We ran DFT-r2SCAN on calcium at the yttrium position (CaY) in cubic yttrium(III) oxide in No. 206 (on the 8a site with 6 O neighbours at a mean 2.28 Å) and found that its Bader charge of the Ca atom (defect charge +1) is 1.58 e.
When calcium at the zinc position (CaZn) in ordered ZnSe0.25S0.75 in No. 215 (an ordered alloy) is calculated with DFT-r2SCAN, the Bader charge of the Ca atom (defect charge 0) is 1.49 e.